crystal & space group & system & theory & remark & result \\
\hline
perovskite calcium manganite & Pnma & - & r2SCAN+U & - & phonon free energy at 50 K 68 meV atom⁻¹; phonon free energy at 100 K 68 meV atom⁻¹; phonon free energy at 200 K 61 meV atom⁻¹; phonon free energy at 298 K 47 meV atom⁻¹; phonon free energy at 600 K -31 meV atom⁻¹; phonon free energy at 1000 K -190 meV atom⁻¹ \\
Cr3MoSe8 & Pm & for T = 600 K & r2SCAN+rVV10 & metallic, and in good metals electrons carry most of the heat; the lattice part leaves out scattering by electrons, so may be too high & phonon thermal conductivity in the a direction inside one 100 nm grain 9.0 W/(m K); κ_L ∥ b (within one 100 nm grain) 11 W/(m K); κ_L along c in a single 100 nm grain 0.57 W/(m K) \\